Task: estimate the WC result for a nanosheet of ordered GaSe0.5S0.5 (remark: doubtful: it includes the strain energy of another functional's geometry).
Answer: alloy formation energy referenced to the corresponding GaSe and GaS sheets 4.689 meV atom⁻¹

Q: What does PBE+D4 give for a sheet of Ga4SeS3 (remark: doubtful: it includes the strain energy of another functional's geometry)?
A: The alloy formation energy referenced to the corresponding GaSe and GaS sheets is 4.734 meV atom⁻¹.

Task: estimate the PBE result for a nanosheet of Ga3Se2S (remark: doubtful: the cell and its end members may not have kept one structure).
Answer: alloy formation energy referenced to the corresponding GaSe and GaS sheets 1.355 meV atom⁻¹